DFT results

VP2 [C2/m] / r²SCAN / plasma energy ħω_p 1.19 eV / Fermi velocity v_F (rms) 2.70 ×10⁵ m/s / ρλ 105 ×10⁻¹⁶ Ω m² / ħω_p,min 0.93 eV / largest principal plasma frequency 1.60 eV / resistivity × MFP along the best axis 74.9 ×10⁻¹⁶ Ω m²
PdVTa [P4/nmm] / r²SCAN / plasma energy ħω_p 4.59 eV / Fermi velocity v_F (rms) 3.75 ×10⁵ m/s / ρλ 9.56 ×10⁻¹⁶ Ω m² / ħω_p,min 3.42 eV / largest principal plasma frequency 5.07 eV / resistivity × MFP along the best axis 8.07 ×10⁻¹⁶ Ω m²
Zn2PtBa [R-3m] / r²SCAN / plasma energy ħω_p 4.77 eV / Fermi velocity v_F (rms) 6.88 ×10⁵ m/s / ρλ 17.0 ×10⁻¹⁶ Ω m² / ħω_p,min 2.38 eV / largest principal plasma frequency 5.60 eV / resistivity × MFP along the best axis 13.0 ×10⁻¹⁶ Ω m²
Ca3Mg7Pt4 [C2/m] / r²SCAN / plasma energy ħω_p 3.89 eV / Fermi velocity v_F (rms) 5.76 ×10⁵ m/s / ρλ 20.2 ×10⁻¹⁶ Ω m² / ħω_p,min 3.41 eV / largest principal plasma frequency 4.29 eV / resistivity × MFP along the best axis 16.6 ×10⁻¹⁶ Ω m²